According to LDA, CuAlP₂Se₆ (monolayer, CuInP₂S₆-type) (up-polarized, optimized from a polar initial structure) (remark: the same calculation in r2SCAN+rVV10 missed its lab check; another form is lower than the polar one) has a height of the mobile cation above the layer's middle of 1.062 Å.